Computed values

HSE06+D3(BJ) gives TiPt2S2Se4 (P-3m1) (+2% biaxial strain parallel to (0001)) a computed E_gap of 0.00 eV.